At the r2SCAN meta-GGA level, Ge(SeO₃)₂ (space group No. 205) shows an average Ge Bader charge of 2.60 e, an average Se Bader charge of 2.14 e and an average O Bader charge of -1.15 e.
According to r2SCAN meta-GGA, Zr4Ru5Sn (space group P4/mmm) has an average Zr Bader charge of 1.58 e, an average Ru Bader charge of -1.36 e and an average Sn Bader charge of 0.48 e.
At the r2SCAN+rVV10 level, Cd₂AsBr (space group No. 122) shows an average Cd Bader charge of 0.66 e, an average As Bader charge of -0.72 e and an average Br Bader charge of -0.61 e.
At the r2SCAN+rVV10 level, Bi₂Te₇Cl₈ (space group No. 2) shows an average Bi Bader charge of 1.75 e, an average Te Bader charge of 0.22 e and an average Cl Bader charge of -0.63 e.
According to r2SCAN meta-GGA, Rb6Si10O23 (space group P-62m) has an average Rb Bader charge of 0.90 e, an average Si Bader charge of 3.34 e and an average O Bader charge of -1.69 e.
At the r2SCAN meta-GGA level, AgAu₁₀Ga₂ (space group No. 69) shows an average Ag Bader charge of 0.35 e, an average Au Bader charge of -0.20 e and an average Ga Bader charge of 0.81 e.
According to r2SCAN+rVV10, Ba₂Sn₂Sb₂P (space group No. 12) has an average Ba Bader charge of 1.32 e, an average Sn Bader charge of 0.31 e, an average Sb Bader charge of -0.95 e and an average P Bader charge of -1.36 e.
According to r2SCAN meta-GGA, FeNi (space group No. 12) has an average Fe Bader charge of 0.29 e and an average Ni Bader charge of -0.29 e.
At the r2SCAN meta-GGA level, PdAu₆Al (space group No. 38) shows an average Pd Bader charge of -0.35 e, an average Au Bader charge of -0.25 e and an average Al Bader charge of 1.86 e.
According to r2SCAN meta-GGA, Ti₂VRu₃ (space group No. 123) has an average Ti Bader charge of 1.45 e, an average V Bader charge of 1.09 e and an average Ru Bader charge of -1.33 e.
At the r2SCAN+rVV10 level, Rb2SrSnBr6 (space group P21/c) shows an average Rb Bader charge of 0.85 e, an average Sr Bader charge of 1.58 e, an average Sn Bader charge of 1.22 e and an average Br Bader charge of -0.75 e.
At the r2SCAN meta-GGA level, ZrAl (space group No. 123) shows an average Zr Bader charge of 0.77 e and an average Al Bader charge of -0.77 e.
At the r2SCAN meta-GGA level, La₂Fe₂O₃S₂ (space group No. 139) shows an average La Bader charge of 2.07 e, an average Fe Bader charge of 1.20 e, an average O Bader charge of -1.34 e and an average S Bader charge of -1.26 e.
At the r2SCAN meta-GGA level, AgNb₄O₉(AsO₄) (space group No. 63) shows an average Ag Bader charge of 0.76 e, an average Nb Bader charge of 2.89 e, an average As Bader charge of 2.86 e and an average O Bader charge of -1.17 e.
At the r2SCAN meta-GGA level, NiRu₂Ir₂ (space group No. 15) shows an average Ni Bader charge of 0.21 e, an average Ru Bader charge of 0.19 e and an average Ir Bader charge of -0.30 e.
At the r2SCAN meta-GGA level, MgSc5N6 (space group C2/m) shows an average Mg Bader charge of 1.71 e, an average Sc Bader charge of 1.89 e and an average N Bader charge of -1.86 e.
According to r2SCAN+rVV10, 1T-ZrSe₂ has an average Zr Bader charge of 2.03 e and an average Se Bader charge of -1.02 e.
According to r2SCAN+rVV10, Ba₃Ca₂Bi₄ (space group No. 12) has an average Ba Bader charge of 1.27 e, an average Ca Bader charge of 1.34 e and an average Bi Bader charge of -1.62 e.
According to r2SCAN meta-GGA, CaScHf₂N₄ (space group No. 74) has an average Ca Bader charge of 1.38 e, an average Sc Bader charge of 1.80 e, an average Hf Bader charge of 2.26 e and an average N Bader charge of -1.93 e.
At the r2SCAN meta-GGA level, LaWN3 (space group P4mm) shows an average La Bader charge of 2.01 e, an average W Bader charge of 2.58 e and an average N Bader charge of -1.53 e.
According to r2SCAN meta-GGA, ScTi₂Al₅ (space group No. 139) has an average Sc Bader charge of 1.27 e, an average Ti Bader charge of 0.79 e and an average Al Bader charge of -0.57 e.
According to r2SCAN meta-GGA, NbBO4 (space group I-4) has an average Nb Bader charge of 2.83 e, an average B Bader charge of 2.46 e and an average O Bader charge of -1.32 e.
At the r2SCAN meta-GGA level, KV10S16 (space group P2/c) shows an average K Bader charge of 0.86 e, an average V Bader charge of 1.51 e and an average S Bader charge of -1.00 e.
According to r2SCAN+rVV10, Tl3Er2SbS6 (space group C2/m) has an average Tl Bader charge of 0.61 e, an average Er Bader charge of 1.95 e, an average Sb Bader charge of 1.31 e and an average S Bader charge of -1.17 e.